Calculated properties

Task: estimate the PBEsol result for the (001) face of calcium nickel germanide (CaNi₄Ge₆) in I-42m (8.7 Å thick).
Answer: surface energy per unit area 0.8 J/m^2

Task: estimate the HSE06 result for the intermetallic V₅Mo₄Rh(101) surface in P4/mmm (11.9 Å thick) (remark: doubtful: it includes the strain energy of another functional's geometry).
Answer: surface energy per unit area 3.2 J/m^2

Task: estimate the LDA result for the (111) surface of L12 Ni3Ge in Pm-3m (4.1 Å film) (remark: doubtful: it includes the strain energy of another functional's geometry).
Answer: surface energy per unit area 2.1 J/m^2

Q: What does TM give for the (110) face of strontium ruthenium hydride (Sr₂RuH₆) in Fm-3m (10.6 Å thick) (remark: doubtful: it includes the strain energy of another functional's geometry)?
A: The surface energy per unit area is 0.9 J/m^2.

Task: estimate the r2SCAN result for the CsCaSbCl₆(11-20) surface in P312 (10.5 Å thick).
Answer: surface energy per unit area 0.2 J/m^2

Task: estimate the PBEsol result for the CuBO₂(110) surface in I-42d (12.2 Å thick).
Answer: surface energy per unit area 0.5 J/m^2

Q: What does SevenNet-l3i5 (machine-learned potential) give for the (001) surface of CV2 in Pbcn (12.5 Å film)?
A: The surface energy per unit area is 3.6 J/m^2.

Task: estimate the r2SCAN result for the (11-20) face of rubidium lithium ruthenium fluoride (RbLiRuF₆) in P312 (5.3 Å thick) (remark: doubtful: the run may have ended in a false, metastable or unconverged electronic or spin state).
Answer: surface energy per unit area 0.7 J/m^2

Task: estimate the mBEEF result for the intermetallic Ti₂MoAu(110) surface in P4/mmm (6.8 Å thick) (remark: doubtful: it includes the strain energy of another functional's geometry).
Answer: surface energy per unit area 2.0 J/m^2

Q: What does PBEsol give for the intermetallic WFe₅Al₄(101) surface in P4/mmm (8.5 Å thick)?
A: The surface energy per unit area is 2.8 J/m^2.

Task: estimate the r2SCAN result for the (110) surface of HgSb2 in I41/amd (4.1 Å film).
Answer: surface energy per unit area 0.0 J/m^2

Task: estimate the PBEsol result for the intermetallic Ba₂Cu₄Zn₅(100) surface in C2/m (15.3 Å thick).
Answer: surface energy per unit area 1.1 J/m^2

Q: What does PET-OMAD-S+D3(BJ) (machine-learned potential) give for the (100) surface of BeZn4Se3Te2 in Imm2 (4.0 Å film)?
A: The surface energy per unit area is 0.6 J/m^2.

Task: estimate the r2SCAN result for the In₃Ga₂PSb₄(100) surface in Imm2 (8.8 Å thick).
Answer: surface energy per unit area 0.4 J/m^2

Q: What does PET-OMat-S (machine-learned potential) give for the intermetallic Co₂Al(100) surface in Cmmm (4.0 Å thick)?
A: The surface energy per unit area is 2.0 J/m^2.

Q: What does HSE06 give for the (11-20) face of potassium calcium bromide (KCaBr₃) in R-3 (7.6 Å thick)?
A: The surface energy per unit area is 0.2 J/m^2.

Task: estimate the PBEsol result for the SnGe₃C₂(11-20) surface in P3m1 (5.4 Å thick).
Answer: surface energy per unit area 0.8 J/m^2

Task: estimate the vdW-DF3-opt2 result for the (001) surface of Au6Cu5In in P2/m (19.9 Å film) (remark: doubtful: it includes the strain energy of another functional's geometry).
Answer: surface energy per unit area 1.4 J/m^2

Q: What does vdW-DF-cx give for the (001) face of manganese vanadium sulfide (Mn₂VS₄) in C2/m (10.4 Å thick) (remark: doubtful: it includes the strain energy of another functional's geometry)?
A: The surface energy per unit area is 1.2 J/m^2.

Task: estimate the LDA result for the (010) surface of Ag3InSn2 in Cmcm (8.5 Å film) (remark: doubtful: it includes the strain energy of another functional's geometry).
Answer: surface energy per unit area 1.0 J/m^2

Q: What does r2SCAN give for the (001) face of indium bromide (InBr₂) in Pnna (15.5 Å thick)?
A: The surface energy per unit area is 0.1 J/m^2.

Q: What does PBEsol give for the (001) face of copper zirconium sulfide (Cu₂ZrS₃) in C2/m (12.8 Å thick)?
A: The surface energy per unit area is 0.5 J/m^2.

Task: estimate the PBEsol result for the (110) surface of YMoN3 in P21/m (11.9 Å film).
Answer: surface energy per unit area 0.9 J/m^2

Q: What does PBEsol give for the Ta₄CN(010) surface in C2/m (9.3 Å thick)?
A: The surface energy per unit area is 3.5 J/m^2.

Task: estimate the PBEsol result for the (101) face of chromium cobalt boride (Cr₂CoB₂) in P4/mbm (5.2 Å thick) (remark: doubtful).
Answer: surface energy per unit area 4.0 J/m^2

Q: What does LDA give for the (100) surface of ScAsTe in P4/nmm (9.7 Å film) (remark: doubtful: it includes the strain energy of another functional's geometry)?
A: The surface energy per unit area is 1.1 J/m^2.

Q: What does r²SCAN+SOC give for the intermetallic Zr₄WZn₃(110) surface in P4/mmm (4.7 Å thick) (remark: doubtful: it includes the strain energy of another functional's geometry)?
A: The surface energy per unit area is 1.9 J/m^2.

Q: What does PET-OMAD-S (machine-learned potential) give for the (100) surface of Ta2Si in I4/mcm (12.3 Å film)?
A: The surface energy per unit area is 3.2 J/m^2.

Q: What does r2SCAN give for the intermetallic ZrPd₂Zn₂(101) surface in P4/mbm (10.6 Å thick) (remark: doubtful: the cell, or its vacuum, may be too small for this result)?
A: The surface energy per unit area is 1.6 J/m^2.

Task: estimate the LDA result for the SrSeO₃(100) surface in P2₁/m (4.2 Å thick) (remark: doubtful: it includes the strain energy of another functional's geometry).
Answer: surface energy per unit area 0.8 J/m^2

Task: estimate the LDA result for the (001) surface of NbGa in I41/amd (19.7 Å film) (remark: doubtful: it includes the strain energy of another functional's geometry).
Answer: surface energy per unit area 2.4 J/m^2

Q: What does PBEsol give for the (11-20) face of magnesium lutetium aluminum oxide (MgLuAlO₄) in R3m (5.0 Å thick)?
A: The surface energy per unit area is 1.4 J/m^2.